DFT-LDA predicts that tetragonal Sc3Co2Pd in P4/mmm, tetragonal (remark: doubtful: it includes the strain energy of another functional's geometry) has an energy of formation of -0.55 eV per atom. GGA-PBEsol predicts that tetragonal Fe3AlSi2(1 1 0) surface in P4/mmm, tetragonal (3.9-Å-thick slab) has a net moment of 0.74 μB per atom. r2SCAN meta-GGA gives Co substituting for Cr in L12 CrPt3 in Pm-3m (1 in 8) (remark: doubtful) a substitution energy of 0.95 eV. HSE06 hybrid DFT gives triclinic Gd4Nb4PO15 in P1, triclinic a computed gap between filled and empty levels of 1.448 eV and a largest spin moment on one atom of 6.878 μB. HSE06 hybrid DFT predicts that a substitutional Mo impurity at the Zn site (site 3 of 3) in α-Zn3P2 (substituted fraction x = 1/24) has a computed widest gap near the Fermi level of 0.465 eV and a computed gap between filled and empty levels of 0.465 eV. In the lab, undoped Zn3P2 (P42/nmc) shows a band gap of 1.5 eV. GGA-PBEsol gives the (11-20) surface of RbZnP in P-6m2 (8.1 Å film) an electron affinity of 2.15 eV. vdW-DF3-opt1 predicts that the (010) surface of Rh2AgZn3 in Cmmm (12.7 Å film) (remark: doubtful: it includes the strain energy of another functional's geometry) has a surface energy of 1.86 J/m². r2SCAN meta-GGA gives rhombohedral CoPt2Al4(0001) surface in R-3m, rhombohedral (6.8-Å-thick slab) a mean distance to the nearest neighbour of 2.508 Å, a distance between the film's outermost nuclei of 4.964 Å and a shortest distance between two atoms of 2.482 Å. HSE06 hybrid DFT predicts that a substitutional Ni impurity at the Co site in tetragonal HfCoSi in P4/nmm, tetragonal (substituted fraction x = 1/8) has a density of states within about 0.4 eV of the Fermi level of 0.412 states/eV per atom. HSE06 hybrid DFT gives a substitutional Fe impurity at the Al site (next to 8 Al, 1 Cu, 2 Ti and 1 W) in orthorhombic Ti2WCuAl8 in Amm2, orthorhombic (substituted fraction x = 1/24) a density of states within about 0.4 eV of the Fermi level of 0.274 states/eV per atom, a spin polarisation near the Fermi level of -2.36 %, a net spin moment of the cell of 2.329 μB and a largest spin moment on one atom of 2.884 μB. HSE06 hybrid DFT predicts that a neutral Hg interstitial in beta-Hg in I4/mmm, tetragonal (32-atom cell, chemical potentials of the pure elements) (remark: doubtful: it includes the strain energy of another functional's geometry) has a defect formation energy of 1.05 eV. GGA-PBEsol gives TaNbC2 in P4/nmm (remark: without LO-TO splitting) a top optical phonon of 656 cm⁻¹. HISS predicts that a neutral Ti monovacancy in tetragonal MgTiPt6 in P4/mmm, tetragonal (32-atom supercell) has a density of states within about 0.4 eV of the Fermi level of 0.550 states/eV per atom. rev-vdW-DF2 gives Sn substituting for S in 2H-WS2 in P63/mmc (1 in 16) a substitution energy of 3.38 eV. r2SCAN+rVV10 gives tetragonal MgRu2Al3 in P4/mmm, tetragonal (remark: doubtful) a density of states within about 0.4 eV of the Fermi level of 0.248 states/eV per atom. mBEEF gives CdHg3Se4 in P-43m an energy of formation of -0.32 eV per atom. GGA-PBEsol gives a substitutional Au impurity at the Be site in B3 BeSe (substituted fraction x = 1/27) (remark: doubtful) a net spin moment of the cell of 0.243 μB and a largest spin moment on one atom of 0.047 μB. GGA-PBEsol predicts that a neutral Al monovacancy (site 2 of 6) in orthorhombic Ti3TaPt2Al6 in Imm2, orthorhombic (24-atom cell, chemical potentials of the pure elements) has a defect formation energy of 2.29 eV. MS-PBEl gives Pb substituting for Tl in KTlI2 in R-3m (1 in 7) (remark: doubtful: it includes the strain energy of another functional's geometry) a substitution energy of 1.94 eV. r2SCAN meta-GGA predicts that tetragonal Pu2Ni2Sn in P4/mbm, tetragonal (remark: not the ground state) has a density of states within about 0.2 eV of the Fermi level of 1.088 states/eV per atom, a spin polarisation near the Fermi level of 61.72 % and a largest spin moment on one atom of 4.731 μB. HSE06 hybrid DFT predicts that thortveitite-type In2Ge2O7 in C2/m, monoclinic has a computed widest gap near the Fermi level of 3.867 eV and a computed gap between filled and empty levels of 3.867 eV. When it is measured, the band gap is 4.43 eV. HSEsol gives orthorhombic TiCu2(0 1 0) surface in Cmcm, orthorhombic (9.0-Å-thick slab) a work function of 4.69 eV. PET-OMat-S (machine-learned potential) predicts that a neutral Se-on-S antisite (site 2 of 5) in Pb5Sn2S5Se2 in Cm (42-atom cell, from the pure elements) has a defect formation energy of 0.02 eV. PBE0-1/3 predicts that a substitutional Cd impurity at the Ga site (4-fold site) in orthorhombic Ca2Ga2O5 in Ima2, orthorhombic (Cd doping level: 25%) (remark: doubtful) has a net spin moment of the cell of 1 μB. OFR2 gives tetragonal SrPdZnSn2 in P4/nmm, tetragonal a density of states within about 0.2 eV of the Fermi level of 0.405 states/eV per atom. GGA-PBEsol predicts that tetragonal Ta4CoSi(1 0 0) surface in I422, tetragonal (12.2-Å-thick slab) has a surface energy of 3.34 J/m². optB88-vdW predicts that tetragonal ScMnSi in P4/nmm, tetragonal has a net moment of 0.69 μB per atom. HSE06 hybrid DFT predicts that rhombohedral CsRhSe2 in R-3m, rhombohedral has a computed band gap of 1.76 eV. PET-OMat-S (machine-learned potential) gives tetragonal Hf4NiAl(1 0 1) surface in P4/mcc, tetragonal (6.1-Å-thick slab) a surface energy of 1.72 J/m². HSE06 hybrid DFT gives Zr2Ni4GaSb in C2/m a volume of 15.0 Å³ per atom. SG4 gives a substitutional Cd impurity at the In site (next to 3 As and 1 P) in monoclinic In4GaP2As3 in C2, monoclinic (substituted fraction x = 1/12) (remark: doubtful: it includes the strain energy of another functional's geometry) a substitution energy of 0.89 eV. r2SCAN+rVV10 predicts that monoclinic Mn2CoS3O3 in Cm, monoclinic has a computed band gap of 0.00 eV.